r²SCAN run on SiTeS (C2/m), (2 0 -1)-oriented surface (remark: perhaps lowered by a distortion) finished: surface energy γ = 0.0 J/m^2
r²SCAN+rVV10 run on Dy4SnTe3 (I4/mmm) finished: volume per atom = 29 Å3/atom
r²SCAN run on Hf2ZrSb (Cmcm) finished: magnetic moment = 0.0 Bohr magnetons per atom
r²SCAN run on Mn4Fe3Al (Immm), (1 1 4)-oriented surface finished: surface energy γ = 2.0 J/m^2